crystal; space group; case; method; result; measured
C₅Si₄Sn; #160; -; PET-OMat-S+D3(BJ) (machine-learned potential); volume 11.3 Å³/atom; -
AgAuPt; #15; -; optB88-vdW; density of electronic states g(E) within roughly 0.4 eV on either side of the Fermi level 0.479 states/eV per atom; -
Ge₄Si; #12; Bi_{Ge} center (site 2 of 4), 1 in 24; PET-OMat-S (machine-learned potential); substitutional energy 1.08 eV; -
Ga3Al2AsSb4; Imm2; (100) surface, 8.6 Å film; LDA; conduction band minimum below the vacuum level 4.45 eV; -
ZrTiSi4; Amm2; (010) surface, 5.4 Å film; r2SCAN; WF 4.42 eV; -
Al₄N₂PSb; #6; neutral V_{Al} center (site 1 of 4), 32-atom cell; PBE; density of electronic states g(E) within roughly 0.4 eV on either side of the Fermi level 0.159 states/eV per atom; -
C54 Si₂Ti (001) surface; #70; 12.7 Å film; r2SCAN; density of electronic states g(E) within roughly 0.2 eV on either side of the Fermi level 0.518 states/eV per atom; -
SiGe; Pm; neutral Si vacancy (site 2 of 4), 32-atom cell, Ge-rich; PBE; E_form 2.48 eV; -
LaNO₄ (110) surface; #141; 10.0 Å film; PBEsol; conduction band minimum below the vacuum level 2.99 eV; -
NaLiNb2O6; R3; -; PBE+D3(BJ); "direction-averaged optical dielectric constant 5.289; long-wavelength index of refraction (isotropic average) 2.300; extraordinary minus ordinary refractive index -0.058"; -
I₂Pb; #186; ultrathin sheet, 1 layer; PBE+D3(BJ); energy of cleavage 0.20 J m⁻²; -
zinc-blende HgSe; F-43m; (110) surface, 10.9 Å film; PBEsol+D3; valence band maximum below the vacuum level 5.17 eV; HgSe (F-43m): ionisation energy 5.8 eV (photoelectric threshold)